Calculated properties

CaPd4Zn2In (R-3m)
functional: r²SCAN
minimum Pd–In interatomic distance: 2.65 Å
minimum Pd–Zn interatomic distance: 2.72 Å
minimum Ca–Pd interatomic distance: 2.82 Å

BaAu₉Zn₃ (C2/m)
functional: r²SCAN
minimum Au–Zn interatomic distance: 2.61 Å
minimum Ba–Au interatomic distance: 3.29 Å

ScCoRh₂Ga₄ (R3̄m)
functional: r²SCAN
minimum Rh–Ga interatomic distance: 2.51 Å
minimum Co–Ga interatomic distance: 2.52 Å
minimum Sc–Ga interatomic distance: 2.82 Å

Er₄NiGa₁₂ (Im3̄m)
functional: r²SCAN
minimum Ni–Ga interatomic distance: 2.43 Å
closest Ga–Ga contact distance: 2.77 Å
minimum Er–Ga interatomic distance: 2.99 Å

Tl₃MnCl₅ (I4/mcm)
functional: r2SCAN+U+rVV10
minimum Mn–Cl interatomic distance: 2.36 Å
minimum Tl–Cl interatomic distance: 3.10 Å

NaTlRhF6 (P42nm)
functional: r²SCAN
minimum Rh–F interatomic distance: 1.95 Å
minimum Na–F interatomic distance: 2.32 Å
minimum Tl–F interatomic distance: 2.41 Å

Sr₂La₂Cu₃FeO₁₀ (Pbam)
functional: r2SCAN+U
minimum Cu–O interatomic distance: 1.84 Å
minimum Fe–O interatomic distance: 1.95 Å
minimum La–O interatomic distance: 2.51 Å
minimum Sr–O interatomic distance: 2.59 Å

SrMgPt₂Ga₂ (P3̄m1)
functional: r²SCAN
minimum Pt–Ga interatomic distance: 2.53 Å
minimum Mg–Pt interatomic distance: 2.86 Å
minimum Sr–Ga interatomic distance: 3.40 Å

Y₃NiPd (C2/m)
functional: r²SCAN
closest Ni–Ni contact distance: 2.40 Å
minimum Y–Ni interatomic distance: 2.71 Å
closest Pd–Pd contact distance: 2.76 Å

SrTaO₂N (Ama2)
functional: r²SCAN
minimum Ta–N interatomic distance: 1.96 Å
minimum Ta–O interatomic distance: 1.99 Å
minimum Sr–O interatomic distance: 2.55 Å

W₂Rh₃Pt₃ (Pm)
functional: r²SCAN
minimum Rh–Pt interatomic distance: 2.69 Å
minimum W–Rh interatomic distance: 2.69 Å
closest Pt–Pt contact distance: 2.71 Å

Ca₂NiCu₃Ga₄ (P4̄m2)
functional: r²SCAN
minimum Cu–Ga interatomic distance: 2.39 Å
minimum Ni–Ga interatomic distance: 2.39 Å
minimum Ca–Cu interatomic distance: 3.13 Å